DFT results

Formula, Symmetry, System, Functional, Remark, Result
Ba2Fe4AsP3, Amm2, -, r2SCAN, -, net magnetization 0.00 Bohr magnetons per atom
Ba3In2Si2, Immm, -, r2SCAN, -, average Bader volume of Ba 31.7 Å^3; average Bader volume of In 32.0 Å^3; average Bader volume of Si 39.6 Å^3
RbK3S2, P-4m2, -, r2SCAN+rVV10 shifted to the HSE06 gap, -, absorption threshold for vertical transitions at α = 1 μm⁻¹ 3.52 eV; computed E_onset − E_g 0.35 eV; absorption threshold for vertical transitions at α = 10 μm⁻¹ 4.04 eV; direct optical absorption coefficient α at λ = 589 nm 0.00 per μm; η_max of an ideal 0.5 μm thick solar cell (direct transitions only) 1.1 %
Rb2BeSiSe4, Fddd, -, r2SCAN+rVV10, -, electron effective mass m* 1.10 m₀
VRh4Pt3, I4/mmm, -, r2SCAN, -, Re ε_r at 633 nm wavelength -27; absorptive part ε_2 of the complex permittivity for 633 nm light 38
C8H8ClCuN2, P-1, -, r2SCAN+rVV10, -, N 2p orbital occupancy per atom 3.7; N 2p-band center vs. VBM (occupied states) -6.47 eV; H 1s orbital occupancy per atom 0.6; H 1s-band center vs. VBM (occupied states) -6.51 eV; Cu 3d orbital occupancy per atom 9.7; Cu 3d-band center vs. VBM (occupied states) -0.75 eV
NaBiSnCl6, P-31c, 119Sn Mössbauer parameters, r2SCAN+rVV10, -, isomer shift (IS) at the Sn site relative to CaSnO3 or SnO2 4.34 mm/s; quadrupole splitting (QS) at the Sn site -0.07 mm/s; V_zz(Sn) 0.84 ×10²¹ V/m²; EFG asymmetry (Sn) 0.00
K2USn2S6, C2/m, -, r2SCAN+rVV10, -, Sn 5s-band center vs. VBM (occupied states) -4.96 eV; Sn 5p orbital occupancy per atom 1.6; S 3p orbital occupancy per atom 4.6; S 3p-band center vs. VBM (occupied states) -2.48 eV
Rb2SnTeS2, C2/m, -, r2SCAN+rVV10, -, average Bader volume of Rb 30.1 Å^3; average Bader volume of Sn 21.0 Å^3; average Bader volume of Te 53.8 Å^3; average Bader volume of S 38.6 Å^3
Nb2RhSi2, P4/mbm, -, r2SCAN, -, average volume per atom 14.9 A^3/atom
ThSn2F8, C2/m, -, HSE06, -, computed energy gap 5.53 eV
Pt5GaP, P4/mmm, -, r2SCAN, -, bare intraband plasma frequency ħω_p 2.97 eV; smallest principal value of unscreened ħω_p 2.78 eV; energy of the lowest plasmon mode 13.43 eV; total solar absorptance of an opaque surface 41 %; fraction of daylight transmitted by a 10-nm-thick film 13 %; bandwidth of hyperbolic dispersion 0.00 eV
ZnSc2Se4, Fd-3m, -, r2SCAN + spin-orbit coupling, -, spin-orbit split-off energy 0.42 eV; valence-band spin splitting 0.00 meV; valence-band spin-splitting coefficient α 0.00 eV Å; energy separation of the spin-split conduction bands 0.00 meV; coefficient α of the linear-in-k spin splitting in the conduction band 0.00 eV Å
Ra2YWO6, R-3m, -, r2SCAN+U, -, W–O nearest-neighbor distance 1.99 Å; Y–O nearest-neighbor distance 2.26 Å; Ra–O nearest-neighbor distance 2.99 Å
Mg3Ga3Sn, P63/m, -, r2SCAN, -, average Bader volume of Mg 7.6 Å^3; average Bader volume of Ga 23.8 Å^3; average Bader volume of Sn 46.7 Å^3
Rb3BaZn2F9, P-3m1, -, r2SCAN, -, electron effective mass m* 0.52 m₀
Ti8Ga2C3N3, P-3m1, -, r2SCAN, -, imaginary part of the interband dielectric function at 3 eV 13; imaginary part of the interband dielectric function at 5 eV 11
Na3YBi2Se6, C2/m, -, HSE06, -, computed energy gap 2.38 eV
MnNiIr2, I4/mmm, -, r2SCAN, -, density of states at the Fermi level with spin-orbit coupling 0.85 per eV per atom; cohesive energy with SOC 5.35 eV per atom
quadruple perovskite SmCu3Mn4O12, -, -, r2SCAN+U, -, Mn–O nearest-neighbor distance 1.92 Å; Cu–O nearest-neighbor distance 1.96 Å; Sm–O nearest-neighbor distance 2.54 Å
Sr2Au2Al, C2/c, -, r2SCAN, -, Bader partial charge averaged over Sr sites 1.34 e; Bader partial charge averaged over Au sites -1.72 e; Bader partial charge averaged over Al sites 0.76 e
Ca2TaIr3, P63/mmc, -, r2SCAN, "metallic, and in good metals electrons carry most of the heat", Pugh ratio (K/G) 2.64; longitudinal acoustic velocity 4.41 km/s; shear wave velocity 2.21 km/s; average elastic wave velocity v_m 2.48 km/s; Debye temperature θ_D 279 K; minimum lattice contribution to the thermal conductivity 0.70 W/mK
Ca3Mg4Pt4, Immm, -, r2SCAN, -, color coordinate L* 80; CIELAB red-green coordinate a* 0.00; b* coordinate in CIELAB colour space 8; CIELAB chroma C* 8
Na2MnNpCl8, P2/m, -, r2SCAN+U+rVV10, -, hole effective mass along b 1.2 m₀; m_h* along [101] 1.4 m₀
Rb2PuHCl6, P-1, -, r2SCAN+rVV10 shifted to the HSE06 gap, -, RI (long-wavelength limit) 1.63; ε_∞ 2.64; index of refraction at 589 nm 1.64; Δn (long-wavelength limit) 0.045; optical anisotropy Δn (589 nm) 0.048; Abbe number (ν_d) 51
TiW, I4/mmm, -, r2SCAN, -, Bader partial charge averaged over Ti sites 1.04 e; Bader partial charge averaged over W sites -1.04 e
KCr3F9, Amm2, -, r2SCAN+U, -, unscreened plasma frequency 1.89 eV; root-mean-square Fermi velocity 4.42 ×10⁵ m/s; ρ_0λ product 60.7 ×10⁻¹⁶ Ω m²; lowest plasma frequency ω_p 0.31 eV; maximum plasma frequency 3.25 eV; ρλ along the most favorable axis 20.6 ×10⁻¹⁶ Ω m²
Rb3AlS3, C2/m, -, r2SCAN+rVV10, -, V_zz(Al) 2.03 ×10²¹ V/m²; EFG asymmetry (Al) 0.55; Al quadrupolar coupling constant C_Q (absolute value) 7.19 MHz; highest Al NQR frequency 2.05 MHz
filled skutterudite TbRu4P12, -, -, r2SCAN, -, G 107 GPa; Young modulus 267 GPa; ν 0.25; theoretical density 5.95 g cm⁻³; bulk modulus 176 GPa; universal anisotropy index (5G_V/G_R + K_V/K_R − 6) 0.01
SrThBr6, Pmma, -, r2SCAN + spin-orbit coupling, -, valence-band spin splitting 0.00 meV; valence-band spin-splitting coefficient α 0.00 eV Å; energy separation of the spin-split conduction bands 0.00 meV; coefficient α of the linear-in-k spin splitting in the conduction band 0.00 eV Å
ScNi2Ga, P63/mmc, -, r2SCAN, -, density of states at the Fermi level 0.71 per eV per atom
Rb2K3AgBr6, C2/m, -, HSE06, -, "computed smallest direct band-gap energy E_g,dir 4.35 eV; bandgap calculated with spin–orbit coupling (SOC) 4.24 eV"